Task: estimate the r2SCAN, averaged at 300 K result for K₃HTe in Pm3̄m, No. 221.
Answer: ⟨mh*⟩ 1.51 m₀

Q: What does r2SCAN+rVV10, averaged at 300 K give for Cs₃Sb₂I₉ in P3̄m1, No. 164?
A: The ⟨mh*⟩ is 0.83 m₀.

Q: What does r2SCAN, averaged at 300 K give for CaGeO3 wollastonite in P-1?
A: The ⟨mh*⟩ is 12.42 m₀.

Q: What does r2SCAN, averaged at 300 K give for Li₁₀Hf₂MoN₈ in P2₁/m, No. 11?
A: The ⟨mh*⟩ is 0.72 m₀.

Task: estimate the a calculation of effective masses (r2SCAN on HSE06's structure, without spin-orbit coupling) result for Cd2GeO4 in I4/mmm.
Answer: ⟨mh*⟩ 3.03 m₀, conduction-band density of states effective mass 0.20 m₀, m*e along the lightest axis 0.20 m₀, largest principal value of the conduction-band effective mass tensor 0.21 m₀, energy of the next band above the CBM at the same k-point, relative to the CBM 3.18 eV and density of states effective mass of holes mdh 14.51 m₀
When Cd2GeO4 (amorphous) is measured, the electron mass is 0.33 m_e.

Q: What does r2SCAN+rVV10, averaged at 300 K give for CsAu₃Se₂ in P3̄m1, No. 164?
A: The ⟨mh*⟩ is 0.59 m₀.

Task: estimate the r2SCAN+rVV10, averaged at 300 K result for YP₁₂I₃ in P1̄, No. 2.
Answer: ⟨mh*⟩ 0.38 m₀

Q: What does r2SCAN, averaged at 300 K give for LuGaSiO₅ in Pbam, No. 55?
A: The ⟨mh*⟩ is 2.66 m₀.

Task: estimate the a calculation of effective masses (r2SCAN on HSE06+D3's structure, without spin-orbit coupling) result for NbO₂Br in P2₁/m, No. 11.
Answer: ⟨mh*⟩ 1.95 m₀, conduction-band density of states effective mass 1.01 m₀, m*e along the lightest axis 0.43 m₀, largest principal value of the conduction-band effective mass tensor 6.03 m₀, energy of the next band above the CBM at the same k-point, relative to the CBM 0.20 eV and density of states effective mass of holes mdh 3.42 m₀

Task: estimate the a calculation of effective masses (r2SCAN on HSE06's structure, without spin-orbit coupling) result for PbSb2O6-type CaSb2O6 in P-31m.
Answer: ⟨mh*⟩ 4.78 m₀, conduction-band density of states effective mass 0.42 m₀, m*e along the lightest axis 0.38 m₀, largest principal value of the conduction-band effective mass tensor 0.56 m₀, energy of the next band above the CBM at the same k-point, relative to the CBM 3.13 eV and density of states effective mass of holes mdh 7.53 m₀

Task: estimate the a calculation of effective masses (r2SCAN on HSE06's structure, without spin-orbit coupling) result for MgInPS in Pmn2₁, No. 31.
Answer: ⟨mh*⟩ 0.34 m₀, conduction-band density of states effective mass 0.18 m₀, m*e along the lightest axis 0.16 m₀, largest principal value of the conduction-band effective mass tensor 0.23 m₀, energy of the next band above the CBM at the same k-point, relative to the CBM 0.63 eV and density of states effective mass of holes mdh 0.82 m₀

Q: What does r2SCAN, averaged at 300 K give for KNbO₂ in P6₃/mmc, No. 194?
A: The ⟨mh*⟩ is 0.65 m₀.

Q: What does a calculation of effective masses (r2SCAN on HSE06's structure, without spin-orbit coupling) give for BaSrHfGeO₆ in F4̄3m, No. 216?
A: The ⟨mh*⟩ is 1.95 m₀, the conduction-band density of states effective mass is 0.94 m₀, the m*e along the lightest axis is 0.46 m₀, the largest principal value of the conduction-band effective mass tensor is 0.46 m₀, the energy of the next band above the CBM at the same k-point, relative to the CBM is 0.69 eV and the density of states effective mass of holes mdh is 5.96 m₀.

Task: estimate the r2SCAN, averaged at 300 K result for NaCrGeS₄ in Pm, No. 6.
Answer: ⟨mh*⟩ 1.38 m₀

Task: estimate the r2SCAN+rVV10, averaged at 300 K result for KLaSiSe4 in P21.
Answer: ⟨mh*⟩ 0.70 m₀

Task: estimate the a calculation of effective masses (r2SCAN on HSE06+D3's structure, without spin-orbit coupling) result for NbO₂I in P2₁/m, No. 11.
Answer: ⟨mh*⟩ 0.88 m₀, conduction-band density of states effective mass 0.91 m₀, m*e along the lightest axis 0.45 m₀, largest principal value of the conduction-band effective mass tensor 2.68 m₀, energy of the next band above the CBM at the same k-point, relative to the CBM 0.29 eV and density of states effective mass of holes mdh 1.65 m₀

Task: estimate the a calculation of effective masses (r2SCAN on HSE06's structure, without spin-orbit coupling) result for BaSrS₂ in R3̄m, No. 166.
Answer: ⟨mh*⟩ 0.98 m₀, conduction-band density of states effective mass 1.07 m₀, m*e along the lightest axis 0.44 m₀, largest principal value of the conduction-band effective mass tensor 0.45 m₀, energy of the next band above the CBM at the same k-point, relative to the CBM 3.29 eV and density of states effective mass of holes mdh 1.69 m₀

Task: estimate the r2SCAN, averaged at 300 K result for BiAsO₄ in I4₁/amd, No. 141.
Answer: ⟨mh*⟩ 0.95 m₀

Task: estimate the r2SCAN+rVV10, averaged at 300 K result for RbMnBi in P4/nmm, No. 129.
Answer: ⟨mh*⟩ 0.76 m₀

Q: What does r2SCAN+rVV10, averaged at 300 K give for tetragonal BiOI in P4/nmm?
A: The ⟨mh*⟩ is 0.75 m₀.

Task: estimate the r2SCAN, averaged at 300 K result for LiAsTe2 in Fd-3m.
Answer: ⟨mh*⟩ 0.37 m₀

Task: estimate the r2SCAN, averaged at 300 K result for CaPb₂GeS₄ in R3̄m, No. 166.
Answer: ⟨mh*⟩ 0.25 m₀

Q: What does r2SCAN, averaged at 300 K give for LiAl₇Si₂N₁₀ in P2₁, No. 4?
A: The ⟨mh*⟩ is 3.05 m₀.

Task: estimate the r2SCAN, averaged at 300 K result for KBiTe2 in R-3m.
Answer: ⟨mh*⟩ 1.39 m₀

Task: estimate the r2SCAN, averaged at 300 K result for CaMgCdN₂ in P3m1, No. 156.
Answer: ⟨mh*⟩ 1.42 m₀

Q: What does r2SCAN+rVV10, averaged at 300 K give for Pb4OSe3 in P21/m?
A: The ⟨mh*⟩ is 0.23 m₀.

Q: What does r2SCAN+rVV10, averaged at 300 K give for enargite Cu₃AsS₄?
A: The ⟨mh*⟩ is 0.93 m₀.

Task: estimate the r2SCAN, averaged at 300 K result for YVO₄ in I4₁/amd, No. 141.
Answer: ⟨mh*⟩ 4.15 m₀

Q: What does a calculation of effective masses (r2SCAN on HSE06+D3's structure, without spin-orbit coupling) give for MoTeS in P6₃mc, No. 186?
A: The ⟨mh*⟩ is 0.85 m₀, the conduction-band density of states effective mass is 1.68 m₀, the m*e along the lightest axis is 0.47 m₀, the largest principal value of the conduction-band effective mass tensor is 0.53 m₀, the energy of the next band above the CBM at the same k-point, relative to the CBM is 0.77 eV and the density of states effective mass of holes mdh is 0.97 m₀.

Task: estimate the r2SCAN, averaged at 300 K result for GeCl2 in Pnma.
Answer: ⟨mh*⟩ 2.29 m₀

Task: estimate the r2SCAN, averaged at 300 K result for Ba2SnGeO6 in Fm-3m.
Answer: ⟨mh*⟩ 1.88 m₀

Q: What does r2SCAN, averaged at 300 K give for Mg2PI in R-3m?
A: The ⟨mh*⟩ is 1.21 m₀.